Simulation summary

At the r2SCAN meta-GGA level, the (110) face of InGaSb₂ (indium gallium antimonide) (No. 26) (3.9 Å film) shows a theoretical bandgap of 1.47 eV. Experiment gives bulk Ga0.5In0.5Sb (alloy, F-43m) a band gap of 0.34 eV.
At the DFT (PBEsol) level, the (010) surface of BaPdIn (C2/m) (4.7 Å film) shows a theoretical bandgap of 0.00 eV.